First-principles data

Within HSE06, C54 titanium digermanide (space group Fddd, #70) (cell axes in order of increasing length a, b, c) (remark: not checked against measurements) is found to have a ρλ along the a axis at constant λ of 13.4 ×10⁻¹⁶ Ω m², a product of bulk resistivity and electron mean free path for current along b, with constant mean free path of 15.3 ×10⁻¹⁶ Ω m², a product of bulk resistivity and electron mean free path for current along c, with constant mean free path of 15.4 ×10⁻¹⁶ Ω m² and a direction-averaged ρ₀λ product (constant mean free path approximation) of 14.6 ×10⁻¹⁶ Ω m². Within r2SCAN+rVV10//rev-vdW-DF2, the reaction Ru(C2H5)Cp(CO)2(g) + 7 O2(g) → Ru(s) + 7 CO2(g) + 2 CO(g) + 5 H2(g) (remark: this method missed its lab check, putting depositions too far uphill) is found to have an electronic reaction energy ΔEr of -24.90 eV, a reaction free energy at 200 °C with each gas at 1 bar of -29.11 eV, a reaction free energy at 300 °C with each gas at 1 bar of -29.82 eV and a reaction free energy at 400 °C with each gas at 1 bar of -30.54 eV. An In atom (neighbours O at 2.09, 2.09, 2.15, 2.17 and 2.23 Å; nearest metal Ga at 3.20 Å; 2.42 Å from the defect) at interstitial H (charge +1; as a hydroxyl; nearest metals In at 2.4 Å, In at 2.6 Å, Ga at 2.9 Å, In at 3.0 Å and Ga at 3.1 Å) in amorphous InGaZnO4 was studied in HSE06 on r2SCAN geometries (remark: such values missed their lab check, which had only other elements; a learned potential made the glass; the sign means little, as η is near 1), where its ¹¹⁵In C_Q equals -247 MHz and its asymmetry ηQ of the quadrupole coupling tensor equals 0.90. aqueous [TaOF(OH)4]²⁻ (octahedral, singlet) was studied in B3LYP-D4/C-PCM with no outer waters, where its Ta-F distance equals 2.114 Å, its Ta–oxo bond length equals 1.802 Å and its length of the Ta–O(H) bond equals 2.045 Å. The reaction MoO2Cl2 → MoO2Cl* + Cl* at a full inhibitor layer of acetic acid (bound by AcOH + OH* → C2H3O2* + H2O; 5.7 per nm²) on OH-terminated wz-CoO(0001), 5.7 bridge-bonded OH per nm², a model for cobalt's native oxide (surface cell area 1.40 nm²) was studied in optB88-vdW//r2SCAN+rVV10 (remark: not checked against measurements; other bonds change too; this method nearly closes the oxide's gap), where its adsorbed-product state energy with respect to the isolated reactants equals 0.43 eV. The step along [011] on the Al-ended (100) surface of NiAl (space group Pm-3m) (unreconstructed, one layer high) was studied in PBEsol (remark: the same calculation in r2SCAN+rVV10 missed its lab check; not converged with the slab's thickness or the k-mesh; sensitive to numerical error, as the lowest step costs so little), where its step line energy normalised by that of a step running along [010] equals 11.01. Within ωB97M-V//ωB97X-D3(BJ), the gas-phase dissociation RuOBr3⁺ → RuBr3⁺ + O (remark: not checked against measurements; a ground state's spin is unsure) is found to have a 0 K dissociation energy of 3.74 eV. Within transition-state theory on HSE06-D3(BJ)//r2SCAN+rVV10 with a CCSD(T) cluster correction, the reaction SiH2Cl2(g) → SiH2Cl* + Cl* (dissociative adsorption) at the two atoms of the upper terrace's last dimer (bare Si and bare Si) on stepped Si(001)-(2×1) with rebonded SB steps, H-terminated except at the reaction site (4.73 nm² supercell) (remark: r2SCAN+rVV10 missed its lab check on barriers) is found to have a log10(rate/s⁻¹) per free site from the gas at 1 Torr, 400 °C of 1.1, a log10(rate/s⁻¹) per free site from the gas at 1 Torr, 600 °C of 1.2, a log10(rate/s⁻¹) per free site from the gas at 1 Torr, 800 °C of 1.3, a log10(rate/s⁻¹) per free site from the gas at 1 Torr, 1000 °C of 1.4, a log10 k (s⁻¹) for barrier crossing from the adsorbed state, 400 °C of 9.9 and a log10 k (s⁻¹) for barrier crossing from the adsorbed state, 600 °C of 10.3. Within harmonic transition-state theory on rev-vdW-DF2, Co(CO)₂(NO)(ads) → Co(CO)(NO)(ads) + CO(ads) on mixed-terminated (Al/Co) CoAl(110) (remark: this method missed its lab check on barriers) is found to have a base-10 logarithm of the forward reaction rate constant in s⁻¹ at 200 °C of 9.3, a base-10 logarithm of the forward reaction rate constant in s⁻¹ at 300 °C of 9.9, a base-10 logarithm of the forward reaction rate constant in s⁻¹ at 400 °C of 10.2 and a log₁₀(k_−1/s⁻¹), reverse step, per site with θ = 1 for each reacting adsorbate, T = 300 °C of 6.7. A Zn atom (neighbours O at 1.98, 1.98 and 2.06 Å; H at 1.64 Å; nearest metal Zn at 2.88 Å; 1.64 Å from the defect) at an O vacancy holding two H (charge 0; as two H on metals; the missing O was bonded to 1 In and 3 Zn; nearest metals Zn at 2.1 Å, Zn at 2.1 Å, Zn at 2.3 Å, In at 2.3 Å and Zn at 3.2 Å) in amorphous indium zinc oxide with an atomic In:Zn ratio of 1:3 was studied in r2SCAN ΔSCF (remark: not checked against measurements; a learned potential made the glass), where its core-electron binding energy shift ΔCEBE of Zn 2p from the Zn mean in the defect-free film equals 0.35 eV. The etch step (*O)3SiF + PF3(g) → (*O)2SiF2 + *OPF2 (PF3 breaking the Si-O back bond) on hydroxylated α-cristobalite SiO₂(101) (4.9 OH/nm², single silanols) (cell area 1.63 nm²) was studied in RPBE//r2SCAN+rVV10 (remark: r2SCAN+rVV10 missed its lab check on barriers), where its E(TS) − E(adsorbed reactants) equals 2.35 eV, its TS energy relative to isolated reactants equals 2.49 eV, its backward barrier equals 0.93 eV and its overall energy barrier (largest rise from any state to a later one) equals 2.49 eV. the gas-phase dissociation HfCl3I → HfCl3 + I was studied in PBE0-D3(BJ)//ωB97X-D3(BJ) (remark: not checked against measurements), where its bond dissociation energy (BDE) at 0 K equals 3.70 eV. Within ωB97M-V/SMD//B3LYP-D4, the aqueous cleavage of the Ge-N bond of Ge(OH)3-NH2 (a cluster model of the oxidised surface of a nitride of Ge) by HF with H3O⁺ (3 further explicit waters, etchant at 1 mol/L, its parts already together, associative path) (remark: this method missed its lab check; in ωB97M-V/SMD it lies below a neighboring minimum, so is no barrier from that side) is found to have a Gibbs free energy of the first transition state (Ge-F bond formation and H transfer) relative to the separated reactants at 25 °C of -16.3 kJ/mol. an O vacancy in amorphous Ga-Zn oxide (Ga:Zn = 1:5) (150-atom sample no. 5, Fermi level at the conduction band minimum, against ½O2) was studied in r²SCAN (remark: a learned potential made the glass; not checked against measurements), where its formation plus migration energy for long-range diffusion, from the lowest-energy site, charge state +2 equals 4.24 eV. Within ωB97M(2)//PBE0-D3(BJ), the gas-phase reaction GaHI2 → GaI2 + H (remark: not checked against measurements) is found to have a bond dissociation enthalpy (BDE) at 298 K of 305.1 kJ/mol. *AlHBr → *AlBr + *H on Al₃Ta(110) (Al-terminated) was studied in harmonic transition-state theory on r2SCAN+rVV10//rev-vdW-DF2 (remark: the same calculation in rev-vdW-DF2 missed its lab check on barriers), where its base-10 logarithm of the forward reaction rate constant in s⁻¹ at 200 °C equals 5.2, its base-10 logarithm of the forward reaction rate constant in s⁻¹ at 300 °C equals 6.6 and its base-10 logarithm of the forward reaction rate constant in s⁻¹ at 400 °C equals 7.7. Rh/Rh(111), single adatom at a B-type step with alternating Rh and Mg edge atoms was studied in transition-state theory on PBEsol (remark: the same calculation in r2SCAN+rVV10 missed its lab check on barriers; the adatom is metastable, as it's lower once it enters or rearranges the surface; the added element's arrangement is assumed), where its step-edge diffusion hop rate per path along the lower side of the step at 25 °C equals 2.3 s⁻¹, its step-edge diffusion hop rate per path along the lower side of the step at 100 °C equals 600 s⁻¹, its step-edge diffusion hop rate per path along the lower side of the step at 250 °C equals 340000 s⁻¹ and its step-edge diffusion hop rate per path along the lower side of the step at 400 °C equals 1.1e+07 s⁻¹. Within HSE06 ΔSCF, a Ge atom (bonded to 2 Si at 2.41 to 2.53 Å and 1 Ge at 2.44 Å; 2.0 Å from the defect's centre; 5.8 Å into the Si0.75Ge0.25 from the interface) at a Si vacancy (charge 0; 4.8 Å into the Si0.75Ge0.25 from the interface) in a stack of SiO₂ on Si₀.₇₅Ge₀.₂₅(001) pseudomorphic to Si (remark: atoms' shifts narrowly missed their lab check; one small model of the interface; the alloy is an ordered stand-in) is found to have a Ge 2p core-level shift relative to the mean binding energy inside defect-free Si₀.₇₅Ge₀.₂₅ of 0.02 eV. cyclo[C(CH2CH3)(O)CHCHCHCHCH] adsorbed on Mo(321) was studied in rev-vdW-DF2 (remark: this method missed its lab check), where its formation energy w.r.t. CH₄(g) + H₂O(g) + H₂(g) equals 4.59 eV. InMe3 adsorbed on GaN(0001), with NH2 on three in four of the top Ga atoms and NH3 on the rest (coverage 0.95 per nm², intact) was studied in ωB97M-V//r2SCAN+rVV10 (remark: not checked against measurements; the slab has an unscreened polarization field), where its E_slab+ads − E_slab − E_ads,free equals -0.89 eV. Within PBE0-D3(BJ)//ωB97X-D3(BJ), the gas-phase dissociative electron attachment e⁻ + SnF4(C2H4) → SnF4⁻ + C2H4 (remark: not checked against measurements) is found to have a reaction threshold energy from thermochemistry at 0 K of -2.13 eV. the wet-etch step in which aqueous OH⁻ breaks the Ge-H bond of SiGe (modeled as the cluster Ge(SiH₃)₂(OH)-H) (1 M etchant, 3 more waters treated explicitly, associative channel) was studied in ωB97M-V/C-PCM//B3LYP-D4 (remark: this method missed its lab check; no saddle was found, so a constrained structure stands in for it), where its Gibbs energy of the Ge–H cleavage transition state (TS2) at 25 °C measured from the reactants at infinite separation equals 90.2 kJ/mol. The reaction Al-O + HF → Al-F + H-O of one molecule with one Al-O bond in amorphous Al2O3 (at one 1.85 Å bond picked for a low transition state, with the attacked Al bonded to 5 O, and the leaving O to 3 Al at angles of 92° and 145° to the bond, before the molecule comes) was studied in r2SCAN+rVV10 (remark: a learned potential made the glass), where its QTAIM charge of the attacked Al center equals 2.51 e and its Bader effective charge of the departing O atom equals -1.66 e. Within PBEsol + defect scattering theory, v_Re in Re₂Al (space group I4/mmm, #139) (remark: not checked against measurements) is found to have a Δρ0,avg/c in the dilute limit of 28.3 μΩ cm per at.%. A Zn atom (bonded to 4 O; 3.45 Å from the defect) at interstitial H (charge -1; as H on metal; nearest metals In at 1.8 Å, Ga at 2.4 Å, In at 2.6 Å, In at 3.2 Å and Zn at 3.4 Å) in amorphous phase of In-Ga-Zn-O with 2:1:1 cation stoichiometry was studied in HSE06 on r2SCAN geometries (remark: such values missed their lab check; a learned potential made the glass; usually not the lowest form at this charge; includes a lasting rearrangement of the glass), where its nuclear quadrupole coupling constant C_Q of ⁶⁷Zn equals -28.9 MHz. An O atom (bonded to 3 In at 2.07 to 2.14 Å) in amorphous indium gallium oxide with an atomic In:Ga ratio of 3:1 (quenched, defect-free, sample ID 3) was studied in HSE06 on r2SCAN geometries (remark: such values missed their lab check; a learned potential made the glass), where its ¹⁷O quadrupolar coupling constant C_Q equals 4.48 MHz. perovskite SrTiO₃ with 5 Sr replaced by Ba in a supercell of 8 formula units (monoclinic Cm, one special quasirandom structure, stress-free, pseudocubic axes a ≤ b ≤ c) was studied in PBEsol on r2SCAN+rVV10 geometries (remark: not checked against measurements), where its ⟨Z*aa⟩ of Sr equals 2.60 e, its mean strontium dynamical effective charge along the b axis equals 2.58 e, its mean strontium Born dynamical charge along c equals 2.58 e, its ⟨Z*aa⟩ of Ba equals 2.77 e, its mean barium dynamical effective charge along the b axis equals 2.79 e and its mean barium Born dynamical charge along c equals 2.79 e. Within HSE06-D3(BJ)//r2SCAN+rVV10, the reaction O-H* + HfCpCl3 → O-Hf(C5H5)Cl2* + HCl (HfCpCl3 = trichloro(cyclopentadienyl)hafnium) on β-Si₃N₄(0001) slab carrying 6.0 OH and 6.0 NH surface groups per nm² (surface cell area 1.50 nm²) (remark: r2SCAN+rVV10 missed its lab check on barriers; the slab has a lower form) is found to have an ETS relative to the separated reactants of -0.18 eV. Within ωB97M-V//ωB97X-D3(BJ), dissociative ionization of gas-phase POCl by electron impact to give PO⁺ + Cl + 2e⁻ (remark: not checked against measurements) is found to have a reaction threshold energy from thermochemistry at 0 K of 12.12 eV. Within r2SCAN-D4//ωB97X-D3(BJ), electron-impact ion-pair formation from gas-phase CH₂ClBr giving CHClBr⁺ and H⁻ (remark: not checked against measurements) is found to have a reaction threshold energy from thermochemistry at 0 K of 11.39 eV. Within LDA, w-Al₀.₇₅Sc₀.₂₅N:Ga with Ga at 50% of cation sites (fully relaxed, one Ga₂₄Sc₁₂Al₁₂N₄₈ SQS, uniform switching through the layered hexagonal (P6_3/mmc) structure) (remark: not checked against measurements) is found to have a transition-state energy for polarization switching, relative to the initial polar state of 208.4 meV per formula unit and a ΔE between final and initial polarization states, E_final − E_initial, with dopants kept on their original sites of 3.1 meV per formula unit. Within ωB97M-V//PBE0-D3(BJ), the gas-phase reaction Ru(EtCp)(dmpd) + NH3 → Ru(EtCp)(NH2) + Hdmpd (dmpd: 2,4-dimethylpentadienyl) (remark: not checked against measurements; the saddle lies below the separated products; the barrier from the reactants' complex may be much higher) is found to have a ΔH‡ (298 K), one step, relative to separated reactants of 109.5 kJ/mol, an apparent Gibbs free energy barrier of the single step at 298 K and 1 bar, relative to infinitely separated reactants of 157 kJ/mol, an apparent Gibbs free energy barrier of the single step at 500 K and 1 bar, relative to infinitely separated reactants of 191 kJ/mol and an apparent Gibbs free energy barrier of the single step at 700 K and 1 bar, relative to infinitely separated reactants of 223 kJ/mol.